First-principles data

Calculations on an intermediate of the gas-phase silylation Ir(hfac)(CO)2 + SiH4 → Ir(SiH3)(CO)2 + Hhfac (singlet, whose only reacting bonds are the old Ir-O and the new Ir-Si; Hhfac: hexafluoroacetylacetone (enol), hfac: hexafluoroacetylacetonate) with ωB97X-D3(BJ) yield an iridium–oxygen distance for the bond that the reaction cleaves of 2.08 angstrom, a bond order (Mayer) of the Ir–O bond broken on going from reactants to products of 0.65, a hydrogen–silicon distance for the bond that the reaction cleaves of 2.65 angstrom, a bond order (Mayer) of the H–Si bond broken on going from reactants to products of 0.07, a separation of the iridium and silicon atoms between which the reaction forms a bond of 2.36 angstrom and a MBO of the Ir–Si bond that forms in the reaction of 0.94. With ωB97X-D3(BJ), we obtain for the transition state of the gas-phase ligand exchange Ir(acac)(cod) + Al(CH3)2Cl → Ir(cod)Cl + Al(acac)(CH3)2 (singlet path, step 2 of 2; acac: acetylacetonate, cod: 1,5-cyclooctadiene) an iridium–oxygen distance for the bond that the reaction cleaves of 2.11 angstrom, a bond order (Mayer) of the Ir–O bond broken on going from reactants to products of 0.28, an aluminum–chlorine distance for the bond that the reaction cleaves of 2.42 angstrom, a bond order (Mayer) of the Al–Cl bond broken on going from reactants to products of 0.54, a separation of the iridium and chlorine atoms between which the reaction forms a bond of 2.37 angstrom and a MBO of the Ir–Cl bond that forms in the reaction of 0.53.